Calculated properties

When CCCCC* → CCC* + C2* on Ru(10$\bar{1}$5) is calculated with rev-vdW-DF2, the carbon–carbon distance in the transition structure (bond being broken) is 1.88 angstrom, the imaginary frequency of the transition state (magnitude, rigid slab) is 347 cm⁻¹, the net atomic Bader charges summed over the adsorbate in the transition state is -1.83 e and the ΔE$_{ZPE}$‡ for the forward reaction is -0.04 eV.

We ran rev-vdW-DF2 on CHCH(C)O* dissociation into CHCHO* and C* on Mo(111) and found that its carbon–carbon distance in the transition structure (bond being broken) is 2.22 angstrom, its imaginary frequency of the transition state (magnitude, rigid slab) is 252 cm⁻¹, its net atomic Bader charges summed over the adsorbate in the transition state is -2.24 e and its ΔE$_{ZPE}$‡ for the forward reaction is -0.04 eV.

We ran rev-vdW-DF2 on the breakup of surface-bound CCHCHC into adsorbed CHCHC and a C adatom on the (111) face of iridium already carrying 3.9 oxygen atoms per square nanometer (A = 1.03 nm²) and found that its carbon–carbon distance in the transition structure (bond being broken) is 2.15 angstrom, its imaginary frequency of the transition state (magnitude, rigid slab) is 409 cm⁻¹, its net atomic Bader charges summed over the adsorbate in the transition state is -0.75 e and its ΔE$_{ZPE}$‡ for the forward reaction is -0.07 eV.

When CH$_{3}$CO* → CH$_{3}$* + CO* on Rh(211) is calculated with rev-vdW-DF2, the carbon–carbon distance in the transition structure (bond being broken) is 1.83 angstrom, the imaginary frequency of the transition state (magnitude, rigid slab) is 420 cm⁻¹, the net atomic Bader charges summed over the adsorbate in the transition state is -0.24 e and the ΔE$_{ZPE}$‡ for the forward reaction is -0.08 eV.

We ran rev-vdW-DF2 on the reaction cyclo[C(CCH)CCHCHCH]* → cyclo[C(C)CCHCHCH]* + CH* on Al/Ni-terminated NiAl(110) and found that its carbon–carbon distance in the transition structure (bond being broken) is 2.19 angstrom, its imaginary frequency of the transition state (magnitude, rigid slab) is 234 cm⁻¹, its net atomic Bader charges summed over the adsorbate in the transition state is -3.11 e and its ΔE$_{ZPE}$‡ for the forward reaction is -0.07 eV.

When CHCHCCH(ads) → CHCHC(ads) + CH(ads) on NiSi(010) (Ni–Si termination, axis order b < a < c) is calculated with rev-vdW-DF2 (remark: a much lower path may exist), the carbon–carbon distance in the transition structure (bond being broken) is 2.04 angstrom, the imaginary frequency of the transition state (magnitude, rigid slab) is 272 cm⁻¹, the net atomic Bader charges summed over the adsorbate in the transition state is -2.75 e and the ΔE$_{ZPE}$‡ for the forward reaction is -0.08 eV.